| Crystal | Space group | System | Method | Remark | Result |
|---|---|---|---|---|---|
| H-terminated Si(100)-(2×1) (one H per dimer atom) | - | C atom (in C6H18N3Sn; bonded to 3 H and N; one of 6 alike) of reacted Sn(NMe2)4 (split into C6H18N3Sn (on Si) and C2H6N (on Si)), surface coverage 0.85 nm⁻² | PBEsol ΔSCF on r2SCAN+rVV10 geometries | not checked against measurements; other products may be lower | core-level C 1s binding-energy shift (relative to C bonded to 3 H and N in gaseous Sn(NMe2)4) -0.90 eV |
| gas-phase ion-pair formation e⁻ + SiMe2(NHtBu) → SiMe2⁻ + NHtBu⁺ (rearranged) + e⁻ | - | - | ωB97M-V//ωB97X-D3(BJ) | not checked against measurements | thermochemical threshold energy at 0 K 7.65 eV |
| second intermediate in the aqueous cleavage of the Si-O bond of Si(OH)F2-OSiH3 (a cluster model of SiO2) by H3PO4 with H3O⁺ | - | 3 further explicit waters, etchant at 1 mol/L, its parts already together, associative path; at this point: adduct | ωB97M-V/SMD//B3LYP-D4 | - | Si-O Wiberg bond order (bond to the leaving group) 0.40; intrinsic atomic orbital charge on the central Si 2.00 e; intrinsic atomic orbital charge on the leaving O -0.84 e |
| silica (SiO2) | P3121, no. 152 | trigonal α-quartz lattice, stretched along [10-1-1], other strains unconstrained | r2SCAN | the indices depend on the axes' setting, which may be turned 180° about c from the usual one; past the peak, where the crystal may have given way | transverse strain (perpendicular to the load and to [-12-10], at 5% tensile strain) -0.4 % |
| gaseous Mo(SiH3O)2F2 | - | - | ωB97M-V//ωB97X-D3(BJ) | - | ground-state spin multiplicity 3 |
| the gas-phase dissociative ionization e⁻ + CH2OMe → HCHO + CH3⁺ + 2 e⁻ | - | parent molecule: methoxymethyl radical | ωB97M-V//ωB97X-D3(BJ) | not checked against measurements | thermochemical threshold energy at 0 K 10.12 eV |
| one N atom replacing one O atom in a-InGaZnO4 | - | where the host O had one 1.83 Å bond to Ga and two bonds to Zn of 1.93 and 1.96 Å | r2SCAN | a learned potential made the glass; not checked against measurements, and a related check on crystals missed; a single hole may be bound too weakly; one site in one model; includes a lasting rearrangement of the glass | effective correlation energy U 0.92 eV |
| free-standing (101) slab of polar orthorhombic (Pca21) HfO2 with 6 cation layers | - | polar axis ∥ c, adsorbate-free | HSE06 on r2SCAN+rVV10 geometries | not checked against measurements; it may have no barrier to the lower form; only metastable | vacuum level at the polarization's positive face minus that at its negative face -2.21 eV |